Simulation summary

r2SCAN+rVV10 run on non-crystalline SiCN hydrogenated to 39 at.% H (cell formula Si36N22C28H54), reaction Si-C + H2O → Si-OH + H-C of one molecule with one Si-C bond, at one 1.85 Å bond picked as typical, with the attacked Si bonded to 1 H, 1 N and 2 C, and the leaving C to 1 H and 3 Si at angles of 106°, 110° and 116° to the bond, in the product (remark: the glass is a bond-switching model) finished: r(Si_attacked–C_leaving) = 2.85 Å, distance from the molecule-derived O to the attacked Si site = 1.64 Å, d(O_molecule–H_transferred) = 3.62 Å, distance of the transferred hydrogen atom from the leaving carbon atom = 1.08 Å